DFT results

Task: estimate the DFT-PBE result for Si2CGe (P3m1) (-3% biaxial strain in the (0001) plane).
Answer: strain normal to the (0001) plane 1.859 %

Task: estimate the DFT-PBE result for ordered Ge0.1Si0.9 (R3m) (-2.25% equibiaxial strain in (0001), other strain components zero).
Answer: mean distance to the nearest neighbour 2.337 Å, shortest distance from Ge to its first shell of neighbours 2.355 Å and longest distance from Ge to its first shell of neighbours 2.400 Å

Q: What does r2SCAN+D3(BJ) give for Ga2AlP2As (P3m1) (-1% uniaxial strain along [1-100])?
A: The computed band gap is 1.69 eV.

Q: What does MACE-MPA-0 (machine-learned potential) give for Sr2HfTiO6 (Pmm2)?
A: The lowest optical phonon at the zone centre (negative if imaginary) is -159.9 cm⁻¹.

Task: estimate the DFT-PBEsol result for HgPbSTe (R3m) (fixed CdPbSTe cell) (remark: without LO-TO splitting).
Answer: highest zone-center phonon 171 cm-1

Task: estimate the PET-OMAD-S+D3(BJ) (machine-learned potential) result for ordered Mg0.5Zn0.5Se (R3m).
Answer: volume 23.4 Å³/atom

Task: estimate the DFT-PBE result for BeHg2S2Se (P3m1) (remark: doubtful).
Answer: formation energy -0.28 eV/atom

Task: estimate the DFT-PBE result for a 2D form of NbSnSe4.
Answer: mean distance to the nearest neighbour 2.637 Å, height between the outermost atoms 3.147 Å, lattice constant a 3.668 Å, lattice constant b 6.784 Å and mean distance from the Se site to its 3 nearest neighbours 2.695 Å